Task: estimate the r2SCAN result for monoclinic F1 Mo1 O4 Tm1 (space group P2₁/c, No. 14).
Answer: max. polar LO freq. 998 cm⁻¹

Task: estimate the r2SCAN result for MgAl2GeN4 (space group I-42m).
Answer: n (E ⊥ c) 2.102 and index of refraction for c-polarized light 2.151

Task: estimate the r2SCAN result for monoclinic Mg2 Mn1 S6 Sc2 (space group C2/m, No. 12).
Answer: rms displacement of Mg along the a axis at 298 K 0.102 angstrom, root-mean-square displacement of magnesium atoms along b at 298 K 0.106 angstrom, square root of the c-axis mean-square displacement (MSD) of Mg at 298 K 0.094 angstrom, rms displacement of Mn along the a axis at 298 K 0.106 angstrom, root-mean-square displacement of manganese atoms along b at 298 K 0.116 angstrom and square root of the c-axis mean-square displacement (MSD) of Mn at 298 K 0.110 angstrom

Q: What does r²SCAN + spin-orbit coupling give for monoclinic As1 In1 Se3 (space group C2/m, No. 12) (remark: The undoped crystal's own electrons and holes change the coefficient by 10 μV/K or more up to 10¹⁹ per cm³ at 600 K and up to 10²⁰ at 900 K, and the second set's often at heavier doping and lower temperature too. Those values, of which some even have their sign reversed, hang on the gap, and on giving electrons and holes the same relaxation time. r2SCAN usually makes a gap too narrow. HSE06 gives these bands a gap of 0.87 eV)?
A: The intrinsic carrier concentration at 300 K is 1.1e+16 cm^-3, the intrinsic carrier concentration at 600 K is 1.7e+18 cm^-3 and the intrinsic carrier concentration at 900 K is 1.1e+19 cm^-3.

Q: What does r2SCAN give for orthorhombic O8 Se2 V1 Y1 (space group Aem2, No. 39)?
A: The average electronic dielectric constant is 4.65.

Q: What does r2SCAN give for tetragonal N2 Ti1 V1 (space group P4/mmm, No. 123) (at 300 kelvin) (remark: metallic, and in good metals electrons carry most of the heat; the lattice part leaves out scattering by electrons, so may be too high)?
A: The κph is 36 W m⁻¹ K⁻¹, the phonon thermal conductivity of the isotopically pure crystal is 38 W m⁻¹ K⁻¹, the κph with boundary scattering for 100 nm grains is 16 W m⁻¹ K⁻¹, the lattice contribution to the thermal diffusivity is 11 mm²/s, the isochoric volumetric heat capacity is 3.31 MJ/(m³ K) and the heat-capacity-weighted anharmonic phonon linewidth as a percentage of frequency is 1.0.

Q: What does r²SCAN+U give for monoclinic O5 Ti3 (space group C2/m, No. 12) (at 600 kelvin)?
A: The median mean free path of heat-carrying phonons is 10 nm, the median vg (heat carriers) is 3.8 km s⁻¹ and the median lifetime of heat-carrying phonons is 2.3 ps.

Task: estimate the r²SCAN + spin-orbit coupling result for electron transport in monoclinic As3 Ge1 In1 Zn1 (space group Cm, No. 8) (remark: The undoped crystal's own electrons and holes change the coefficient by 10 μV/K or more up to 10¹⁸ per cm³ at 300 K, up to 10¹⁹ at 600 K and up to 10²⁰ at 900 K, and the second set's often at heavier doping and lower temperature too. Those values hang on the gap, and on giving electrons and holes the same relaxation time. r2SCAN usually makes a gap too narrow. HSE06 gives these bands a gap of 0.25 eV).
Answer: S at carrier concentration 1e+18 cm⁻³ and T = 600 K -69 uV/K, S at carrier concentration 1e+19 cm⁻³ and T = 600 K -140 uV/K and S at carrier concentration 1e+20 cm⁻³ and T = 600 K -116 uV/K

Q: What does r2SCAN give for Bi12SiO20 (space group I23) (at 300 K)?
A: The median mean free path of heat-carrying phonons is 2.6 nm, the median vg (heat carriers) is 1.3 km s⁻¹ and the median lifetime of heat-carrying phonons is 2.5 ps.

Q: What does r²SCAN + spin-orbit coupling give for Ga4SnSb2Te (space group I-42m) (remark: The undoped crystal's own electrons and holes change the coefficient by 10 μV/K or more up to 10¹⁸ per cm³ at 600 K and up to 10¹⁹ at 900 K, and the second set's often at heavier doping and lower temperature too. Those values, of which some even have their sign reversed, hang on the gap, and on giving electrons and holes the same relaxation time. r2SCAN usually makes a gap too narrow. HSE06 gives these bands a gap of 0.63 eV)?
A: The intrinsic thermopower at 300 K is -354 uV/K, the intrinsic thermopower at 600 K is -213 uV/K and the intrinsic thermopower at 900 K is -185 uV/K.

Q: What does r²SCAN+rVV10 and r²SCAN give for orthorhombic As1 In1 S3 (space group Cmc2₁, No. 36)?
A: The Fröhlich coupling constant α for electrons is 1.31, the electron polaron stabilization energy is 38 meV, the electron polaron mass is 0.64 m_e, the hole Fröhlich parameter αh is 1.53, the hole polaron binding energy is 44 meV and the hole-polaron mass m_pol is 1.0 m_e.

Q: What does r2SCAN give for rhombohedral O1 Zr3 (space group R32, No. 155) (at 600 kelvin)?
A: The median mean free path of heat-carrying phonons is 21 nm, the median vg (heat carriers) is 2.8 km s⁻¹ and the median lifetime of heat-carrying phonons is 8.3 ps.

Q: What does r2SCAN give for orthorhombic As1 O7 Sc3 (space group C222₁, No. 20) (remark: signs depend on the cell's orientation)?
A: The piezoelectric charge coefficient d14 is -0.9 pC/N, the piezoelectric charge coefficient d25 is -0.6 pC/N and the piezoelectric charge coefficient d36 is -7.0 pC/N.

Task: estimate the r²SCAN+rVV10 result for tetragonal Sr1 Te2 (space group I4/mcm, No. 140) (at 300 kelvin).
Answer: phonon thermal conductivity in the a direction inside one 100 nm grain 1.6 W m⁻¹ K⁻¹, lattice thermal conductivity along the b axis within a single 100 nm grain 1.6 W m⁻¹ K⁻¹ and lattice contribution to the thermal conductivity along c within one grain of size 100 nm 1.4 W m⁻¹ K⁻¹

Q: What does r²SCAN + spin-orbit coupling give for electron transport in monoclinic Ba3 Cu2 K2 S10 Sb2 (space group C2/m, No. 12)?
A: The (PF/τ)_max (300 K) is 11 ×10¹⁰ W/(m K² s), the (PF/τ)_max (600 K) is 18 ×10¹⁰ W/(m K² s) and the (PF/τ)_max (900 K) is 21 ×10¹⁰ W/(m K² s).

Task: estimate the r2SCAN result for orthorhombic Cu3 Er2 Rb1 S5 (space group Cmcm, No. 63).
Answer: rms atomic displacement of rubidium per Cartesian direction at 0 K 0.050 angstrom, rms atomic displacement of erbium per Cartesian direction at 0 K 0.034 angstrom, rms atomic displacement of copper per Cartesian direction at 0 K 0.056 angstrom and rms atomic displacement of sulfur per Cartesian direction at 0 K 0.050 angstrom